[r²SCAN on HSE06 geometries] 4H-SiC (space group P63mc), vacancy of Si, 4H polytype, charge -2, spin 1, on the quasi-cubic site of Si, about Cs symmetry, nucleus: C with 3 Si at 1.82 Å, 3.37 Å from the atom with the most spin, mean of 2 alike (remark: not fully relaxed; in a test radical the isotropic part was over 25% off the all-electron value): ¹³C isotropic hyperfine parameter a_iso = 62.7 MHz, axial component b of the carbon-13 hyperfine tensor (A∥ = a + 2b) = 22.9 MHz